PBE0-D3(BJ) predicts that gaseous Ru(CO)4(NCMe) (NCMe: acetonitrile) has a dipole moment of 7.34 D, a HOMO level of -6.16 eV, a calculated E_gap (HOMO-LUMO) of 5.01 eV, a ZPE correction to the electronic energy of 210.5 kJ mol⁻¹, a standard entropy S° at 298 K of 498 J/(mol K) and a harmonic vibrational frequency of the most intense IR band of 2066 cm⁻¹.
rev-vdW-DF2 predicts that gaseous W(C4H6F3O)4O (C4H6F3O has SMILES CC(C)([O-])C(F)(F)F) (from the crystal with space group C2/c, 2 formula units per primitive cell) has a dipole moment of 0.71 D, a lowest normal-mode frequency (harmonic) of 8 cm⁻¹ and a mean r(W–O) of 1.878 Å.
ωB97M-V without VV10//ωB97X-D3(BJ) gives gaseous Ru(CO)2(CNMe) (name: dicarbonyl(methyl isocyanide)ruthenium) a dipole moment of 7.26 D.
ωB97X-D3(BJ) gives gaseous W(N(CH3)2)Cl4 a dipole moment of 4.60 D.
rev-vdW-DF2 predicts that gaseous In2(CH2SiMe3)4(OiPr)2 (CH2SiMe3 has SMILES C[Si](C)(C)[CH2-]) (from the crystal with space group P-1, 2 formula units per primitive cell) has a dipole moment of 1.09 D, a mean r(In–O) of 2.202 Å and a mean r(In–C) of 2.177 Å.
PBE0-D3(BJ) gives gaseous H2 an electric dipole moment of 0.00 D, a HOMO energy of -11.97 eV, a calculated ΔE_HOMO-LUMO of 12.27 eV, a zero-point correction of 26.3 kJ mol⁻¹ and a standard entropy S° at 298 K of 130 J/(mol K).
rev-vdW-DF2 predicts that gaseous Hf(C5H5)2(Me)Cl (from the crystal with space group P21/c, 4 formula units per primitive cell, hypothetical packing copied from the Zr analogue, an ordered model of a disordered crystal) has a dipole moment of 3.24 D, a mean r(Hf–Cl) of 2.394 Å and a mean r(Hf–C) of 2.486 Å.
ωB97M-V without VV10//ωB97X-D3(BJ) gives gaseous GaMe2(iPr) (name: isopropyldimethylgallium) a dipole moment of 0.17 D.
PBE0-D3(BJ) gives gaseous Ag(hfac)(NMe3) (hfac: hexafluoroacetylacetonato) a dipole moment of 8.33 D, a HOMO level of -6.70 eV, a calculated E_gap (HOMO-LUMO) of 4.94 eV, a ZPE correction to the electronic energy of 497.4 kJ mol⁻¹, a standard entropy S° at 298 K of 620 J/(mol K) and a harmonic vibrational frequency of the most intense IR band of 1725 cm⁻¹.
ωB97M-V without VV10//ωB97X-D3(BJ) predicts that gaseous HNEt2 (name: diethylamine) has a dipole moment of 0.91 D and an orientationally averaged static electronic polarizability of 9.52 Å³.
scalar-relativistic r²SCAN predicts that the Xe + Bi system (two neutral atoms in free space) (positive sign corresponds to δ+ on Bi, lowest electronic state obtained) has an electric dipole moment at an internuclear distance of 0.9 Å of 0.49 D, an electric dipole moment at an internuclear distance of 1 Å of -0.92 D, an electric dipole moment at an internuclear distance of 1.1 Å of -1.74 D, an electric dipole moment at an internuclear distance of 1.2 Å of -2.30 D, an electric dipole moment at an internuclear distance of 1.3 Å of -2.72 D and an electric dipole moment at an internuclear distance of 1.4 Å of -3.04 D.
PBE0-D3(BJ) predicts that gaseous [GaPh3]2 has a dipole moment of 0.00 D, a HOMO level of -7.04 eV, a calculated E_gap (HOMO-LUMO) of 5.00 eV, a ZPE correction to the electronic energy of 1434.0 kJ mol⁻¹, a standard entropy S° at 298 K of 861 J/(mol K) and a harmonic vibrational frequency of the most intense IR band of 725 cm⁻¹.
PBE0-D3(BJ) gives gaseous YCp2(OtBu) a dipole moment of 0.05 D, a HOMO level of -6.20 eV, a calculated E_gap (HOMO-LUMO) of 4.99 eV, a ZPE correction to the electronic energy of 767.1 kJ mol⁻¹, a standard entropy S° at 298 K of 573 J/(mol K) and a harmonic vibrational frequency of the most intense IR band of 792 cm⁻¹.
PBE0-D3(BJ) gives gaseous AlEt3(PMe3) a dipole moment of 4.82 D, a HOMO level of -6.22 eV, a calculated E_gap (HOMO-LUMO) of 5.78 eV, a ZPE correction to the electronic energy of 808.0 kJ mol⁻¹, a standard entropy S° at 298 K of 580 J/(mol K) and a harmonic vibrational frequency of the most intense IR band of 634 cm⁻¹.
rev-vdW-DF2 gives gaseous Ga2(C6H14NO)2(Me)4 (C6H14NO has SMILES CNCC(C)(C)C[O-]) (from the crystal with space group P21/c, 2 formula units per primitive cell, hypothetical packing copied from the Al analogue) a dipole moment of 0.00 D, a mean r(Ga–O) of 2.045 Å, a mean r(Ga–C) of 1.984 Å and a mean r(Ga–N) of 2.424 Å.
PBE0-D3(BJ) gives gaseous LaCp2(NMe2) a dipole moment of 2.04 D, a HOMO level of -5.61 eV, a calculated E_gap (HOMO-LUMO) of 4.40 eV, a ZPE correction to the electronic energy of 648.4 kJ mol⁻¹, a standard entropy S° at 298 K of 526 J/(mol K) and a harmonic vibrational frequency of the most intense IR band of 781 cm⁻¹.
scalar-relativistic r²SCAN predicts that the Be + Ta system (two neutral atoms in free space) (positive sign corresponds to δ+ on Ta, lowest electronic state obtained) has an electric dipole moment at an internuclear distance of 1.6 Å of 1.69 D, an electric dipole moment at an internuclear distance of 1.8 Å of 1.90 D, an electric dipole moment at an internuclear distance of 2 Å of 2.13 D and an electric dipole moment at an internuclear distance of 2.2 Å of 2.19 D.
ωB97M-V without VV10//ωB97X-D3(BJ) gives gaseous Cu(NEtMe) (name: (ethylmethylamido)copper) a dipole moment of 2.86 D.
ωB97X-D3(BJ) gives gaseous MoH(SiH3)Br4 (remark: a species has a lower, rearranged form) a dipole moment of 0.80 D.
scalar-relativistic r²SCAN gives the Cl + Ge system (two neutral atoms in free space) (positive sign corresponds to δ+ on Ge, lowest electronic state obtained) an electric dipole moment at an internuclear distance of 1.1 Å of -2.71 D, an electric dipole moment at an internuclear distance of 1.2 Å of -2.82 D, an electric dipole moment at an internuclear distance of 1.3 Å of -2.76 D, an electric dipole moment at an internuclear distance of 1.4 Å of -2.55 D, an electric dipole moment at an internuclear distance of 1.5 Å of -2.22 D and an electric dipole moment at an internuclear distance of 1.6 Å of -1.79 D.
ωB97M-V without VV10//ωB97X-D3(BJ) predicts that gaseous GeEt2Cl2 (name: dichlorodiethylgermane) has a dipole moment of 3.11 D.
ωB97M-V without VV10//ωB97X-D3(BJ) predicts that gaseous Ru(C2H4) (name: (ethylene)ruthenium) has a dipole moment of 2.01 D.
scalar-relativistic r²SCAN predicts that an isolated pair of neutral Co and Re atoms (lowest electronic state found, positive if the Re end is positive) has an electric dipole moment at an internuclear distance of 1.3 Å of 0.12 D, an electric dipole moment at an internuclear distance of 1.4 Å of 0.26 D, an electric dipole moment at an internuclear distance of 1.5 Å of 1.03 D, an electric dipole moment at an internuclear distance of 1.6 Å of 0.84 D, an electric dipole moment at an internuclear distance of 1.8 Å of 0.39 D and an electric dipole moment at an internuclear distance of 2 Å of 0.05 D.
ωB97X-D3(BJ) predicts that gaseous V(CH3O)(OH)Cl3 has a dipole moment of 2.40 D.